{"compound": "InSiO3", "space_group": "P-31m, No. 162", "method": "AFQMC", "cohesive energy [eV/atom]": 5.289}
{"compound": "V2Te", "space_group": "P4/nmm, No. 129", "method": "PBEsol+DMFT", "largest lasting moment of a d shell in the paramagnet [μB]": 0.335, "largest instantaneous moment of a d shell [μB]": 1.949, "mass enhancement of the quasiparticles": 1.320}
{"compound": "Nb2Co", "space_group": "I4/mcm, No. 140", "method": "r2SCAN meta-GGA", "resistivity from phonons at 300 K (in the basal plane) [μΩ cm]": 46.64, "resistivity from phonons at 300 K (along c) [μΩ cm]": 45.23, "electron-phonon coupling constant λ": 0.525, "electrons' mean free path at 300 K [nm]": 3.078}
{"compound": "H4PF", "space_group": "P-43m", "method": "AM05", "mean electronic relative permittivity": 3.213, "long-wavelength refractive index (mean over directions)": 1.793, "birefringence (extraordinary less ordinary index)": 0.000}
{"compound": "Hf2ScN", "space_group": "P63/mmc, No. 194", "system": "[11-20] axis strained uniaxially by -2.4%", "method": "GGA-PBEsol", "lowest optical phonon at the zone centre (negative if imaginary) [cm⁻¹]": 35.77}
{"compound": "ordered Ba0.5Sr0.5FeC3", "space_group": "Fm-3m, No. 225", "method": "PBEsol+DMFT", "calculated band gap [eV]": 0.00}
{"compound": "Li2O (lithia)", "space_group": "Pnma, No. 62", "system": "[100] axis strained uniaxially by +1.6%", "method": "GGA-PBEsol", "energy relative to the unstrained cell [meV/atom]": 0.883, "uniaxial stress, positive in tension [GPa]": 2.695}
{"compound": "ordered Mg0.2Cd0.4Hg0.4Se", "space_group": "Imm2, No. 44", "method": "GGA-PBEsol", "formation energy [eV/atom]": -0.55}
{"compound": "ordered Zn0.2Cd0.8S0.4Se0.6", "space_group": "R3m, No. 160", "system": "(0001)-plane biaxial strain: +1%", "method": "r2SCAN meta-GGA", "remark": "without LO-TO splitting", "highest zone-center phonon frequency [cm-1]": 292}
{"compound": "Li2CaMgBrCl5", "space_group": "P1, No. 1", "method": "optB88-vdW", "formation energy [eV/atom]": -2.22}
{"compound": "MnSeF", "space_group": "P3m1", "system": "+2.25% shear strain between [11-20] and [1-100]", "method": "HSE06 hybrid DFT", "density of states within about 0.2 eV of the Fermi level [states/eV per atom]": 0.204, "spin polarisation near the Fermi level [%]": 99.66, "largest spin moment on one atom [μB]": 4.158}
{"compound": "ordered Cd0.25Zn0.75Se0.25Te0.75", "space_group": "Amm2, No. 38", "system": "(010)-plane biaxial strain: -0.5%", "method": "GGA-PBEsol", "remark": "without LO-TO splitting", "highest zone-center phonon frequency [cm-1]": 197}